Calculated properties

According to HSE06 on r2SCAN+rVV10 geometries, a free-standing (010) film of 6 cation layers cut from monoclinic (P21/c) HfO2 (at +3% biaxial strain, bare) (remark: not checked against measurements; the k-mesh can miss a band edge) has a two-surface average ionization energy (IE) of 8.76 eV, a depth of the conduction band minimum below the vacuum level, averaged over both faces of 3.45 eV and a calculated band gap (counting any surface states) of 5.31 eV.